## Bi2Se3 [C2/m]
r²SCAN+D4 results
volumetric mass density: 7.44 g/cm3
decomposition energy ΔE_d (compound minus competing phases): 62 meV per atom
expt.: Bi2Se3 (paraguanajuatite, R-3m): density = 7.68 g/cm³ (single crystal)

## tetragonal Be2 Ca1 N2 [#140]
DFT-r2SCAN results
volumetric mass density: 2.69 g/cm3
decomposition energy ΔE_d (compound minus competing phases): 21 meV per atom
energy of cohesion: 5.10 eV per atom

## rhombohedral Al3 Be1 N5 Zr1 [#160]
DFT-r2SCAN results
volumetric mass density: 3.98 g/cm3
decomposition energy ΔE_d (compound minus competing phases): 72 meV per atom
energy of cohesion: 5.95 eV per atom

## tetragonal Cl2 Hg1 Tl1 [#139]
r²SCAN+rVV10 results
volumetric mass density: 7.02 g/cm3
decomposition energy ΔE_d (compound minus competing phases): 55 meV per atom
energy of cohesion: 2.35 eV per atom

## La3BiO4Cl4 [P4mm]
r²SCAN+D3 results
volumetric mass density: 6.00 g/cm3
decomposition energy ΔE_d (compound minus competing phases): -5 meV per atom

## cubic Au3 Nb1 Te4 [#215]
r²SCAN+rVV10 results
volumetric mass density: 8.30 g/cm3

## P2Te2O9 [Cc]
DFT-r2SCAN results
volumetric mass density: 4.48 g/cm3
decomposition energy ΔE_d (compound minus competing phases): -23 meV per atom
energy of cohesion: 4.58 eV per atom

## tetragonal Cr3 N1 Rh1 [#115]
DFT-PBEsol results
volumetric mass density: 8.42 g/cm3
density of states at the Fermi energy: 1.07 per eV per atom